Calculated properties

Calculations on MnB4 (P21/c) with HSE06 yield an elastic constant C33 of 558 GPa, an elastic constant C44 of 264 GPa and an elastic constant C66 of 271 GPa. With r²SCAN+D4, we obtain for B1 lithium fluoride a bulk modulus of 79 GPa. In the lab, it shows a bulk modulus of 65 GPa.